First-principles data

With r²SCAN, we obtain for PdCu2NaCl6 (space group R-3) a spontaneous magnetization of 0.052 T and a spin polarisation at the Fermi level of 100 %.
With r²SCAN, we obtain for Fe2Ni3Pd2 (space group C2/m) a 3d orbital population per Fe atom (occupied states) of 6.5, a centre of gravity of the occupied Fe 3d states with respect to the Fermi energy of -3.46 eV, a 3d orbital population per Ni atom (occupied states) of 8.8, a centre of gravity of the occupied Ni 3d states with respect to the Fermi energy of -2.08 eV, a 4d orbital population per Pd atom (occupied states) of 9.3 and a centre of gravity of the occupied Pd 4d states with respect to the Fermi energy of -3.75 eV.
Calculations on BaSn(AsO4)2 (space group P-3) with r²SCAN yield a first-order pressure coefficient of the electronic gap of 26.4 meV/GPa, a computed ∂E_g/∂(ln V) of -1.24 eV, a computed volume deformation potential of the minimum direct band gap of -0.70 eV and a bulk modulus (K) of 46.9 GPa.
With r2SCAN+U, we obtain for Fe2Mg3O7 (space group Cmc2_1) a mean Bader charge on magnesium atoms of 1.76 e, a mean Bader charge on iron atoms of 1.95 e and a mean Bader charge on oxygen atoms of -1.31 e.